Simulation summary

Within DFT (r2SCAN), Ba<sub>2</sub>Ga<sub>4</sub>PtZn<sub>3</sub> (No. 115) is found to have an electronic density of states at the Fermi level N(E<sub>F</sub>) of 0.41 per eV per atom. Within DFT (r2SCAN), Au<sub>3</sub>Ga<sub>4</sub>Si<sub>2</sub>Sr<sub>2</sub> (No. 65) is found to have an electronic density of states at the Fermi level N(E<sub>F</sub>) of 0.33 per eV per atom.